{"formula": "BaSrZrTiO6", "sg": "P42/mmc", "xc": "rigid-ion Morse (force field)", "mean atomic volume [Å³ per atom]": 13.4}
{"formula": "CdZn3Se4", "sg": "P3m1", "xc": "PBE", "enthalpy of formation [eV/atom]": -0.62}